Calculated properties

With PBEsol, we obtain for a (11-20) surface slab of SnIn<sub>2</sub>SrO<sub>6</sub> (around 11 Å in thickness, indices relative to the ordered structure's axes, outermost O exchanged for Se) an E<sub>vac</sub> − E<sub>VBM</sub> of 6.3 eV.

With HSE06, we obtain for TbNi4Au in F-43m a N(E) within ~0.4 eV of E<sub>F</sub> of 0.429 states/eV per atom, a spin polarization P close to the Fermi level of -41.70 % and a max. atomic spin moment m<sub>s</sub> of 6.305 Bohr magnetons.

Calculations on RhSc<sub>2</sub>GeSi in No. 12 with MACE-MPA-0 (machine-learned potential) (remark: without LO-TO splitting) yield an ω<sub>max</sub>(Γ) of 383 cm⁻¹.

Calculations on Nb3CrAl2C2 in P3m1 with PET-OMat-S (machine-learned potential) yield a C<sub>44</sub> of 126.1 GPa, a Poisson's ratio ν<sub>H</sub> in the Hill approximation of 0.232, a v<sub>L</sub> (polycrystal) of 7.014 km s⁻¹, a polycrystalline transverse sound velocity of 4.145 km s⁻¹ and a Debye characteristic temperature from elastic data of 567.6 K.

Calculations on Ba<sub>2</sub>Mg<sub>4</sub>SbAsBi<sub>2</sub> in No. 8 with GAM yield a calculated band gap E<sub>g</sub> of 0.3 eV.

With HSE06, we obtain for a neutral Pt vacancy (next to 1 S and 5 Te) in a sheet of Pt2STe3 (36-atom cell) a thickness excluding van der Waals radii of 3.989 Å, an average outward displacement of the defect's nearest neighbors of -0.259 Å and a maximum atomic displacement in the host lattice of 2.332 Å.

Calculations on a germanium-for-arsenic substitution (GeAs) (next to 4 Y and 2 Zr) in ZrY<sub>3</sub>As<sub>4</sub> in No. 65 (sublattice concentration 1/16) with r2SCAN yield a N(E) within ~0.4 eV of E<sub>F</sub> of 0.215 states/eV per atom.

With rVV10, we obtain for Pt<sub>2</sub>VS<sub>4</sub>Te<sub>2</sub> in No. 2 a N(E) within ~0.4 eV of E<sub>F</sub> of 0.415 states/eV per atom, a spin polarization P close to the Fermi level of 55.42 % and a max. atomic spin moment m<sub>s</sub> of 1.308 Bohr magnetons.